DFT (LDA) gives Hf2WMoSi8 in Cmm2 (remark: doubtful: it includes the strain energy of another functional's geometry) a formation enthalpy of -0.44 eV/atom.
PBE+rVV10L gives tetragonal Sr5Hg4Al in No. 123 a formation enthalpy of -0.47 eV/atom.
DFT-PBEsol predicts that Sr2FeMnO6 in Fm-3m has a formation enthalpy of -2.22 eV/atom.
DFT-PBEsol predicts that orthorhombic HfTi4N5 in No. 71 has a formation enthalpy of -1.94 eV/atom.
PET-OMat-S (machine-learned potential) predicts that tetragonal Ni2AsBr in No. 115 has a formation enthalpy of 0.00 eV/atom.
DFT-PBEsol gives PbTi2SnO6 in P4/mmm (remark: doubtful: it includes the strain energy of another functional's geometry) a formation enthalpy of -2.52 eV/atom.
DFT-PBE predicts that hexagonal Ga3N2P in No. 186 (remark: doubtful: it includes the strain energy of another functional's geometry) has a formation enthalpy of -0.16 eV/atom.
DFT (r2SCAN) predicts that rhombohedral Ru4Ge3Pb in No. 146 (remark: doubtful: it includes the strain energy of another functional's geometry) has a formation enthalpy of -0.02 eV/atom.
DFT-PBEsol gives cubic AuMnSi in No. 216 (remark: doubtful: it includes the strain energy of another functional's geometry) a formation enthalpy of 0.08 eV/atom.
DFT-PBE predicts that orthorhombic Sn3Ge5C2 in No. 44 has a formation enthalpy of 0.55 eV/atom.
RPBE predicts that orthorhombic zinc diselenite in No. 60 (remark: doubtful: it includes the strain energy of another functional's geometry) has a formation enthalpy of -0.48 eV/atom. When ZnSe2O5 (Pbcn) is measured, the formation enthalpy is -888.3 kJ/mol (298 K, approximate, derived from dissolution enthalpy, acid solution calorimetry).
DFT (r2SCAN) predicts that tetragonal Sr2TiRuO6 in No. 123 (remark: doubtful) has a formation enthalpy of -2.76 eV/atom.